single Ru adatom on monolayer WSe₂ under 3% of biaxial tension | HSE06+D3(BJ)//r²SCAN+rVV10 (remark: the same calculation in r2SCAN+rVV10 missed its lab check on metal adatoms) | Eb of the adatom relative to the free atom (negative = bound): -2.344 eV
one Na atom adsorbed on clean p(2×2)-reconstructed Si(100) with asymmetric dimers | HSE06+D3(BJ)//r²SCAN+rVV10 (remark: the same calculation in r2SCAN+rVV10 missed its lab check on metal adatoms; probably depends on the cell's size; D3's coefficients switch near this geometry) | Eb of the adatom relative to the free atom (negative = bound): -2.271 eV